Calculated properties

| Crystal | Case | Theory | Remark | Result |
|---|---|---|---|---|
| amorphous InGaZnO4 | Ga atom (bonded to 4 O; 3.30 Å from the defect) at an O vacancy holding one H (charge +1; as H on metal; the missing O was bonded to 1 Ga and 2 Zn; nearest metals Ga at 1.7 Å, Zn at 2.2 Å, Zn at 2.3 Å, Ga at 3.2 Å and Ga at 3.4 Å) | LAK on r2SCAN geometries | such values missed their lab check; a learned potential made the glass | quadrupole interaction constant C_Q of the ⁷¹Ga nucleus 23.9 MHz |
| amorphous multicomponent oxide with In, Ga and Zn cations in a mole ratio of 2:1:1 | Ga atom (bonded to 4 O; 3.94 Å from the defect) at interstitial H (charge -1; as H on metal; nearest metals Zn at 1.6 Å, Zn at 1.7 Å, In at 2.6 Å, Ga at 2.9 Å and Zn at 3.2 Å) | LAK on r2SCAN geometries | such values missed their lab check; a learned potential made the glass; usually not the lowest form at this charge; includes a lasting rearrangement of the glass | quadrupole interaction constant C_Q of the ⁷¹Ga nucleus 21.1 MHz |
| amorphous Ga2O3 | Ga atom (bonded to 5 O at 1.88 to 2.09 Å), defect-free, quenched sample 3 | r2SCAN meta-GGA | such values missed their lab check; a learned potential made the glass; the sign means little, as η is near 1 | quadrupole interaction constant C_Q of the ⁷¹Ga nucleus -16.1 MHz; electric field gradient asymmetry parameter 0.92 |
| amorphous In-Ga-Zn oxide (In:Ga:Zn = 1:2:1) | Ga atom (with a share of the trapped electrons; neighbours O at 1.84, 1.84 and 1.89 Å; nearest metal In at 2.59 Å; 1.61 Å from the defect) at an O vacancy (charge 0; the missing O was bonded to 1 In, 1 Ga and 1 Zn; nearest metals Ga at 1.6 Å, Zn at 1.8 Å, In at 2.0 Å, Zn at 3.4 Å and Ga at 3.5 Å) | LAK on r2SCAN geometries | such values missed their lab check; a learned potential made the glass | quadrupole interaction constant C_Q of the ⁷¹Ga nucleus 11.5 MHz; electric field gradient asymmetry parameter 0.66 |
| amorphous indium gallium oxide with an atomic In:Ga ratio of 1:5 | Ga atom (bonded to 5 O; to 4 O without the defect; 3.24 Å from the defect) at an O vacancy (charge +2; the missing O was bonded to 3 Ga; nearest metals Ga at 2.0 Å, Ga at 2.2 Å, Ga at 2.3 Å, Ga at 3.2 Å and Ga at 3.9 Å) | LAK on r2SCAN geometries | such values missed their lab check; a learned potential made the glass; the sign means little, as η is near 1 | quadrupole interaction constant C_Q of the ⁷¹Ga nucleus -18.5 MHz |
| amorphous indium gallium oxide with an atomic In:Ga ratio of 1:1 | Ga atom (bonded to 4 O at 1.83 to 1.90 Å) (the lower in coupling of 2 such), defect-free, quenched sample 3 | r2SCAN with semicore states | such values missed their lab check; a learned potential made the glass; the sign means little, as η is near 1 | quadrupole interaction constant C_Q of the ⁷¹Ga nucleus -16.1 MHz |
| amorphous multicomponent oxide with In, Ga and Zn cations in a mole ratio of 1:3:2 | Ga atom (bonded to 5 O; 3.29 Å from the defect) at an O vacancy holding two H (charge 0; as two H on metals; the missing O was bonded to 1 In, 1 Ga and 2 Zn; nearest metals Zn at 1.7 Å, Ga at 1.9 Å, Zn at 2.3 Å, In at 2.4 Å and Zn at 3.5 Å) | HSE06 on r2SCAN geometries | such values missed their lab check; a learned potential made the glass | quadrupole interaction constant C_Q of the ⁷¹Ga nucleus 9.4 MHz |